Computed values

Within r²SCAN+rVV10, P6Sn2Sr5(1 0 0) (No. 55) (outermost layer a half-occupied layer of Sr, subsurface P) is found to have a directionally averaged tensile surface stress of 0.6 N/m.
Within r²SCAN with HSE06 band edges, a Pt-on-Ta antisite (Pt_Ta) in Pt3Se8Ta2 (No. 55) is found to have a trap level E_t − E_v (+/2+) of 0.22 eV, a trap depth E_c − E_t (+/2+) of 0.95 eV, a trap level E_t − E_v (0/+) of 0.51 eV, a trap depth E_c − E_t (0/+) of 0.65 eV, a trap level E_t − E_v (−/0) of 0.86 eV and a trap depth E_c − E_t (−/0) of 0.31 eV.
Within r2SCAN, the (010) surface of SrY2RhO6 (P21/c) (ending in O over O, O and Y) is found to have a directionally averaged tensile surface stress of 1.9 N/m.
Within r²SCAN with HSE06 band edges, vanadium at the Te position in Ba2O6SrTe (No. 148) (remark: further charges may be stable) is found to have an unpaired-spin count for q = +1 of 0.00, an unpaired-spin count for q = -1 of 0.00 and an unpaired-spin count for q = -2 of 1.